Simulation summary

* C11H17CdCl2N3 in P-1, #2: r2SCAN+rVV10 average Bader volume of N 12.2 Å^3, average Bader volume of H 6.4 Å^3, average Bader volume of Cd 17.1 Å^3, average Bader volume of C 9.2 Å^3, average Bader volume of Cl 34.8 Å^3
* La2Rh3In in R-3m: r2SCAN average Bader volume of La 21.1 Å^3, average Bader volume of Rh 21.1 Å^3, average Bader volume of In 17.7 Å^3
* KZnMnCl5 in C2/c, #15: r2SCAN+U+rVV10 average Bader volume of K 21.2 Å^3, average Bader volume of Zn 12.5 Å^3, average Bader volume of Mn 11.5 Å^3, average Bader volume of Cl 31.5 Å^3
* Zr3RhPt2ZnAl2 in Amm2, #38: r2SCAN average Bader volume of Zr 13.8 Å^3, average Bader volume of Rh 27.1 Å^3, average Bader volume of Pt 28.0 Å^3, average Bader volume of Zn 15.1 Å^3, average Bader volume of Al 8.7 Å^3
* Mg2Au4Al3 in Cmce, #64: r2SCAN average Bader volume of Mg 6.6 Å^3, average Bader volume of Au 31.0 Å^3, average Bader volume of Al 7.9 Å^3
* Sr2CoZnN in P4/mmm, #123: r2SCAN average Bader volume of Sr 19.5 Å^3, average Bader volume of Co 20.2 Å^3, average Bader volume of Zn 31.9 Å^3, average Bader volume of N 14.8 Å^3
* C18H10Cl2O2S2 in P-1, #2: r2SCAN+rVV10 average Bader volume of C 9.3 Å^3, average Bader volume of H 6.1 Å^3, average Bader volume of O 17.1 Å^3, average Bader volume of S 23.6 Å^3, average Bader volume of Cl 28.8 Å^3
* Nd7VO4Se8 in Pbam, #55: r2SCAN average Bader volume of Nd 18.7 Å^3, average Bader volume of V 10.0 Å^3, average Bader volume of O 13.0 Å^3, average Bader volume of Se 33.1 Å^3
* ZrIrIn in Pnma, #62: r2SCAN average Bader volume of Zr 14.6 Å^3, average Bader volume of Ir 25.9 Å^3, average Bader volume of In 18.5 Å^3
* Pr3RuO7 in Amm2: r2SCAN average Bader volume of Pr 17.0 Å^3, average Bader volume of Ru 9.9 Å^3, average Bader volume of O 13.8 Å^3
* WCrAl in P3m1, #156: r2SCAN average Bader volume of W 21.8 Å^3, average Bader volume of Cr 12.6 Å^3, average Bader volume of Al 8.5 Å^3
* V5Ir4Pt in P4/mmm: r2SCAN average Bader volume of V 9.3 Å^3, average Bader volume of Ir 18.1 Å^3, average Bader volume of Pt 18.8 Å^3
* Co2Ni5Ir in Immm, #71: r2SCAN average Bader volume of Co 10.2 Å^3, average Bader volume of Ni 10.6 Å^3, average Bader volume of Ir 16.2 Å^3
* orthorhombic molybdenum hemicarbide: r2SCAN average Bader volume of Mo 14.0 Å^3, average Bader volume of C 9.2 Å^3
* Au5GaSn in P4/mmm, #123: r2SCAN average Bader volume of Au 20.8 Å^3, average Bader volume of Ga 11.6 Å^3, average Bader volume of Sn 17.8 Å^3
* C30H18N6O4S12 in P-1, #2: r2SCAN+rVV10 average Bader volume of C 9.5 Å^3, average Bader volume of H 5.4 Å^3, average Bader volume of O 16.9 Å^3, average Bader volume of N 16.6 Å^3, average Bader volume of S 24.2 Å^3
* AgAlSeS in I212121, #24: r2SCAN average Bader volume of Ag 22.2 Å^3, average Bader volume of Al 5.7 Å^3, average Bader volume of Se 33.8 Å^3, average Bader volume of S 29.5 Å^3
* Bi2FePdO6 in P21/c, #14: r2SCAN+U average Bader volume of Bi 16.6 Å^3, average Bader volume of Fe 7.5 Å^3, average Bader volume of Pd 12.5 Å^3, average Bader volume of O 11.9 Å^3
* MnV4O12 in C2, #5: r2SCAN+U average Bader volume of Mn 6.6 Å^3, average Bader volume of V 7.4 Å^3, average Bader volume of O 15.9 Å^3
* Cs3La3PuO8 in R-3m: r2SCAN+U average Bader volume of Cs 33.6 Å^3, average Bader volume of La 20.0 Å^3, average Bader volume of Pu 16.9 Å^3, average Bader volume of O 17.4 Å^3
* CrRu5Al4 in P4/mmm: r2SCAN average Bader volume of Cr 9.5 Å^3, average Bader volume of Ru 20.5 Å^3, average Bader volume of Al 4.9 Å^3
* YWO4Cl in C2/m, #12: r2SCAN average Bader volume of Y 12.5 Å^3, average Bader volume of W 11.4 Å^3, average Bader volume of O 16.3 Å^3, average Bader volume of Cl 31.1 Å^3
* Y2ZnAl2 in P4/mbm: r2SCAN average Bader volume of Y 18.0 Å^3, average Bader volume of Zn 27.4 Å^3, average Bader volume of Al 23.9 Å^3
* Pb2NiWO6 (lead nickel tungstate) in Fm-3m, #225: r2SCAN+U average Bader volume of Pb 19.0 Å^3, average Bader volume of Ni 8.3 Å^3, average Bader volume of W 8.3 Å^3, average Bader volume of O 11.9 Å^3